[r²SCAN] triclinic bismuth manganese oxide Bi5Mn7O18 (P-1, no. 2): ΔEf = -1.69 eV/atom